Simulation summary

Q: What does r2SCAN+rVV10 give for a free-standing (110) film of 10 cation layers cut from rock salt (Fm-3m) MgO (2×2 cell, with 2 × (O replaced by NH) on each face per 50 Å² cell) (remark: not checked against measurements; sensitive to the arrangement of H)?
A: The mean Bader charge of the cations in cation layer 1 from the higher-vacuum-level face is 1.63 e, the mean Bader charge of the cations in cation layer 2 from the higher-vacuum-level face is 1.66 e, the mean Bader charge of the cations in cation layer 3 from the higher-vacuum-level face is 1.67 e, the mean Bader charge of the cations in cation layer 4 from the higher-vacuum-level face is 1.67 e, the mean Bader charge of the cations in cation layer 5 from the higher-vacuum-level face is 1.67 e and the mean Bader charge of the cations in cation layer 6 from the higher-vacuum-level face is 1.67 e.

Q: What does PBE0-D3(BJ)//ωB97X-D3(BJ) give for the gas-phase dissociative ionization e⁻ + RhH3 → RhH2 + H⁺ + 2 e⁻ (remark: not checked against measurements)?
A: The E_th (thermochemical, 0 K) is 16.37 eV.

Task: estimate the r2SCAN + transition-state theory with r2SCAN vibrations result for Ni(ads) on the MnP-type NiSi(101) surface (Si termination) (top atoms shifted to the lowest form found in the cut's own cell) (remark: this method missed its lab check on pure metals' adatoms; may depend on the cell's size; this form of the face wouldn't be stable in equilibrium).
Answer: log₁₀(D_∥ / cm² s⁻¹) of the defect at 300 °C, parallel to [010] -8.0, log10 of the surface mass-transport diffusivity δD (cm³/s) at 100 °C along [010], stoichiometric crystal -22.1, log10 of the surface mass-transport diffusivity δD (cm³/s) at 300 °C along [010], stoichiometric crystal -18.3 and log10 of the surface mass-transport diffusivity δD (cm³/s) at 400 °C along [010], stoichiometric crystal -17.3

Q: What does r2SCAN ΔSCF give for an In atom (with a share of the trapped electrons; neighbours O at 2.11, 2.18, 2.35, 2.42 and 2.43 Å; nearest metal Ga at 2.90 Å; 1.76 Å from the defect) at an O vacancy (charge 0; the missing O was bonded to 2 In and 1 Ga; nearest metals Ga at 1.6 Å, In at 1.8 Å, In at 1.9 Å, In at 3.1 Å and Ga at 3.3 Å) in amorphous multicomponent oxide with In, Ga and Zn cations in a mole ratio of 4:2:3 (remark: not checked against measurements; a learned potential made the glass)?
A: The In 3d core-level binding energy shift relative to the In average in the defect-free film is -0.07 eV.

Q: What does r2SCAN meta-GGA give for Ti on Si's site next to interstitial C in 4H-SiC (space group P63mc) (4H polytype, charge 0, Cs symmetry, atom: the defect's C, with 1 C, 1 Si and 1 Ti as neighbours)?
A: The ω_E (stiffest axis, all other atoms clamped) is 1255 cm^-1, the Einstein-oscillator wavenumber ν̃_E for one atom vibrating along its second-stiffest axis in an otherwise rigid lattice is 694 cm^-1 and the Einstein-oscillator wavenumber ν̃_E for one atom vibrating along its axis of smallest force constant in an otherwise rigid lattice is 446 cm^-1.

Task: estimate the optB88-vdW//rev-vdW-DF2 result for the reaction Rh(acac)(cod)(g) + 11 (CH3)2NNH2(g) → Rh(s) + 11 CH3NCH2(g) + 11 HCN(g) + 2 CO(g) + 41/2 H2(g) (acac: acetylacetonate, cod: 1,5-cyclooctadiene) (remark: this method missed its lab check, putting depositions too far uphill).
Answer: electronic energy change of the reaction, ΔE 22.38 eV, reaction Gibbs energy at 200 °C with all gaseous species at partial pressures of 1 bar -6.31 eV, reaction Gibbs energy at 300 °C with all gaseous species at partial pressures of 1 bar -11.04 eV and reaction Gibbs energy at 400 °C with all gaseous species at partial pressures of 1 bar -15.83 eV

Task: estimate the r2SCAN + harmonic transition-state theory result for interstitial oxygen (O_i) diffusion in Hf (space group P63/mmc) (in the fastest direction, nearly isotropic, under 1 bar of O2, as if the solution stayed dilute and no compound formed) (remark: this method missed its lab check on diffusivities; beyond the dilute limit, so only a formal value).
Answer: base-10 logarithm of the permeability in atoms per meter per second at 100 °C 68.5, base-10 logarithm of the permeability in atoms per meter per second at 400 °C 46.0 and base-10 logarithm of the permeability in atoms per meter per second at 800 °C 35.6

Q: What does RPBE//rev-vdW-DF2 give for the decomposition of surface-bound SiHN(CH3)2 to surface-bound SiN(CH3)2 and hydrogen adatom on Mo(321) (remark: not checked against measurements)?
A: The energy change of the surface reaction, each species adsorbed on its own is -0.64 eV.

Task: estimate the GGA-PBEsol result for a 3-atom Rh cluster on clean beta-phase Si3N4(0001) (lowest form found, unreacted with the surface) (remark: the same calculation in r2SCAN+rVV10 missed its lab check; the surface is metastable, as it has a lower form).
Answer: cluster binding energy per atom vs. separated adatoms on the surface (positive = bound) 0.14 eV, single-atom removal energy, referenced to an isolated adatom on the surface 0.16 eV, energy per atom above the bulk-metal reference 0.66 eV and cluster binding energy per atom with respect to atoms in vacuum (> 0 if bound) 6.02 eV

Q: What does r2SCAN meta-GGA give for an O atom (bonded to 2 Ga and 1 Zn; 2.97 Å from the defect) at interstitial H (charge -1; as H on metal; nearest metals Zn at 1.7 Å, Zn at 1.8 Å, Ga at 3.0 Å, Ga at 3.0 Å and Zn at 3.2 Å) in amorphous InGaZnO4 (remark: such values missed their lab check; a learned potential made the glass; usually not the lowest form at this charge)?
A: The ¹⁷O C_Q is 6.24 MHz and the EFG asymmetry parameter η is 0.02.

Task: estimate the ωB97X-D3(BJ) result for gaseous H2Se⁺ (doublet, cation of: hydrogen selenide).
Answer: Hirshfeld charge of the selenium atom 0.70 e, Hirshfeld charge q(H) per atom 0.15 e, unpaired spin population on selenium from Hirshfeld analysis 0.96 and unpaired spin population on each hydrogen from Hirshfeld analysis 0.02

Task: estimate the ωB97M-V/SMD//B3LYP-D4 with no outer waters result for the [Al(C2F3O2)(H2O)5]2+ cation in aqueous media (octahedral, singlet, ligand bound by 1 carboxyl O; ligand, in any protonation state: trifluoroacetate).
Answer: Al IAO atomic charge 1.55 e, intrinsic atomic orbital charge on the trifluoroacetate ligand -0.63 e, mean net charge per inner-sphere water molecule in the intrinsic atomic orbital basis 0.22 e and most positive IAO partial charge among the hydrogen atoms 0.461 e